At the harmonic transition-state theory on RPBE//rev-vdW-DF2 level, cyclo[CCHCH(O)CHCH]* + * → cyclo[CCHCHCHCH]* + O* over Pt(111) shows a log10 of the forward rate constant in s⁻¹ at 200 °C of 3.9, a log10 of the forward rate constant in s⁻¹ at 300 °C of 5.6, a log10 of the forward rate constant in s⁻¹ at 400 °C of 6.9 and a log10 of the reverse reaction rate per site in s⁻¹ at unit coverages and 300 °C of 5.4.

At the r²SCAN+rVV10 level, the band of the bend of SiH bonded to Ge and two Si (2 modes per cell) at the reacting site after the step SiH2Cl2(g) → SiHCl2* + H* (at the two atoms of one dimer (bare Si and bare Si)) on clean Si0.75Ge0.25(001) (2 × 1) (A_cell = 2.4 nm²) (remark: not checked against measurements; the product may have lower forms) shows an IR intensity per cell with the field normal to the surface of 0.6 km/mol.

According to HSE06, Rh on Pb's site in Pb2ZrTiO6 (R3m) (on the 3a site with 9 O neighbours at a mean 2.77 Å) (remark: a further charge may be stable) has an upper limit of the stable charge-state range of 4 e and a lowest stable net charge of -1 e.

According to DD-PBE0 on HSE06 geometries, C on O's site next to Y on Zr's site in HfZrO4 (Pc) (polar orthorhombic phase, Hf and Zr in alternate (001) planes, charge 0, spin 1/2, on the O site with 2 Hf and 1 Zr at a mean 2.11 Å, about C1 symmetry, nucleus: Y with 7 O at 2.16 to 2.99 Å and 1 C at 2.52 Å, part of the defect, 2.52 Å from the atom with the most spin) (remark: this charge is never the stable one) has a N↑ − N↓ in the atom's Voronoi cell of 0.050 electrons.

At the HSE06-D3(BJ)//r²SCAN+rVV10 with a ωB97M-V cluster correction level, the reaction N-GaEt2* + NH3 + NH3 → N-GaEt(NH2)* + C2H6 + NH3 (co-reactant's ligand exchange; following N-H* + GaEt3 → N-GaEt2* + C2H6; the grafted Ga is bonded to one N and one NH2 of the surface) on β-Si3N4(0001) with 6.0 NH2 and 6.0 NH per nm² (1.50 nm² cell) (remark: r2SCAN+rVV10 missed its lab check on barriers) shows an energy barrier relative to the adsorbed reactants of 1.99 eV, a TS energy relative to isolated reactants of 1.22 eV and a reverse activation energy relative to the adsorbed products of 1.96 eV.

At the HSE06 ΔSCF on r²SCAN+rVV10 geometries level, a Cl atom (bonded to Si of the surface) of reacted SiH2Cl2 (split into ClH2Si (on Ge) and Cl (on Si)) on uncovered (100) face of Si0.5Ge0.5, reconstructed into asymmetric dimers with primitive (2×2) periodicity (at a coverage of 0.82/nm²) (remark: its lab check passed, but had no case like this; one random arrangement of the alloy; other products may be lower) shows a Cl 2p3/2 BE (vs. E_vac of the adsorbate-free surface, one-point calibration to experiment) of 203.86 eV.

At the HSE06 on r²SCAN geometries level, an O atom (bonded to 2 Ga and 1 Zn; 3.68 Å from the defect) at an O vacancy holding two H (charge 0; as two H on metals; the missing O was bonded to 2 Ga and 1 Zn; nearest metals Ga at 1.7 Å, Ga at 2.9 Å, Ga at 3.1 Å, Zn at 3.6 Å and Ga at 3.7 Å) in gallium zinc oxide (amorphous, 1 Ga per 1 Zn) (remark: such values missed their lab check; a learned potential made the glass; includes a lasting rearrangement of the glass) shows an electric quadrupole coupling constant C_Q of the O-17 nucleus of 5.18 MHz.

At the r²SCAN molecular dynamics level, one impact of a neutral 25 eV Ar atom on hydroxylated α-Al2O3(0001), with 15.3 bridging OH per nm² (incident along the normal, on a line that passes 1.44 Å from H 0.8 Å above the top and 0.95 Å from O at the top, slab at 0 K, depths below the host's highest atom, negative above it) (remark: the total energy wasn't well conserved; one trajectory, not a mean) shows a substrate kinetic energy E_k at 37.4 fs of 7.29 eV, a substrate kinetic energy E_k at 52.4 fs of 7.04 eV, a substrate kinetic energy E_k at 128 fs of 6.65 eV, a substrate kinetic energy E_k at 168.7 fs of 6.32 eV, a substrate kinetic energy E_k at 197 fs of 8.28 eV and a substrate kinetic energy E_k at 224.6 fs of 6.84 eV.

At the rev-vdW-DF2 level, the band of the bend of OH bonded to Si (mixed with the Si-O stretch of OH bonded to Si; the higher in wavenumber of 2 such; one mode per cell) at the reacting site before the step O-HfCl3* + tBuOH → O-HfCl2(OtBu)* + HCl (earlier: HfCl4 binds at O-H and loses Cl as HCl) on (101)-oriented alpha-cristobalite SiO2 with 4.9 Q3 Si-OH surface sites per nm² (A_cell = 1.6 nm²) (remark: not checked against measurements) shows an IR intensity per cell with the field normal to the surface of 63 km/mol.

According to RPBE on r²SCAN geometries, one impact of a neutral 25 eV Ar atom on initially bare monoclinic HfO2(-111), after adding 10.7 HCl per nm² (perpendicular impact, aimed 1.65 Å laterally from a Cl atom lying 1.4 Å beneath the top and 0.67 Å from a H atom 4.0 Å beneath the top, 0 K slab) (remark: not checked against measurements; a longer run might end differently; one trajectory, not a mean) has an E_final − E_initial (relaxed slab + outgoing species at rest vs. untouched slab + free projectile) of 1.73 eV.

At the optB86b-vdW level, the antiparallel heterobilayer of CdCl2 (top) and GaSe (bottom) under the AbbA BaC → AbbA CbA sliding transition (anion positions in capital letters, lowest plane first, strained to remove the lattice mismatch) (remark: not checked against measurements) shows an in-plane lattice parameter a of 3.787 angstrom, a change in electrostatic potential difference across the slab (vacuum above minus vacuum below) of 21.8 mV and a switchable P_2D (half the absolute change in vertical dipole per area) of 0.096 pC/m.

According to transition-state theory on PBEsol with r²SCAN+rVV10's prefactor, a single Zn adatom at a densely packed step edge of Au(100) (remark: the same calculation in r2SCAN+rVV10 missed its lab check on barriers) has a hop frequency per pathway for crossing the descending step at 25 °C of 0.42 s⁻¹, a hop frequency per pathway for crossing the descending step at 100 °C of 190 s⁻¹, a hop frequency per pathway for crossing the descending step at 250 °C of 190000 s⁻¹ and a hop frequency per pathway for crossing the descending step at 400 °C of 9.2e+06 s⁻¹.